Simulation summary

r2SCAN gives Zr3Pt2PdZn3 [P-62m, hexagonal] a V/N of 17.3 Å^3/atom.

r2SCAN gives V substituting for W in ZnWN2 [P63mc] (1 in 8) a lattice parameter a of 2.921 Å, a c-axis lattice parameter of 11.41 Å, a mean dopant-site bond length (CN = 6) of 2.084 Å and a change in average atomic volume of -0.800 %.

r2SCAN gives a neutral tin self-interstitial (Sn_i) in La12AlSn3 [P4/mmm, tetragonal] (32-atom cell, from the pure elements) a defect formation energy of 0.84 eV.

r2SCAN gives a neutral ruthenium vacancy (V_Ru) in RuRh3 [I4/mmm, tetragonal] (32-atom cell) a mean radial displacement of the defect's first coordination shell (positive outward) of 0.000 Å and a maximum displacement of a host atom from its unrelaxed position of 0.021 Å.

PBEsol gives the (100) surface of chromium monosilicide (CrSi) [P4/nmm, tetragonal] (10.5 Å film) a workfunction of 4.60 eV. Experiment gives CrSi (P213) a work function of 3.47 eV (298 K).

r2SCAN+D4 predicts that S substituting for P (site 3 of 7) in Ga6Al2NP7 [R3m] (1 in 21) has a substitution energy E_sub of 0.14 eV.

PBEsol predicts that Au3Al2 [R-3m, rhombohedral] has a minimum optical phonon frequency ω_min at the Γ point (imaginary modes negative) of 49.40 cm^-1.

HSE06 gives ruthenium at the palladium position (Ru_Pd) in pyrite-type palladium dinitride (1 in 16) (remark: doubtful: it includes the strain energy of another functional's geometry) a substitution energy E_sub of 0.58 eV.

r2SCANh predicts that a neutral selenium vacancy (V_Se) (site 5 of 7) in Hf2Zr2SSe7 [P3m1, trigonal] (48-atom cell) (remark: doubtful: the moment doesn't fit the electron count, so bands are partly filled on this k-mesh) has a calculated max. energy gap near EF of 0.371 eV, a calculated E_gap (HOMO-LUMO) of 0.000 eV, a total spin magnetic moment of the cell of 1.5 Bohr magnetons and a largest on-site spin moment of 0.154 Bohr magnetons.

HSE06 predicts that hydrogen at the oxygen position (H_O) (site 1 of 3) in Ba3Ga3Si2NbO14 [P321, trigonal] (3.57% H) (remark: doubtful: a missing or small moment may come from starting with too little spin, or none) has a calculated max. energy gap near EF of 5.047 eV and a calculated E_gap (HOMO-LUMO) of 0.000 eV.

r2SCAN gives a neutral indium vacancy (V_In) in InBPAs [Pmm2, orthorhombic] (32-atom cell, from the pure elements) a defect formation energy of 0.34 eV.

PBEsol predicts that carbon at the germanium position (C_Ge) (site 2 of 2) in SnGe2Si5 [Pmm2, orthorhombic] (1 in 8) has a substitution energy E_sub of 1.66 eV.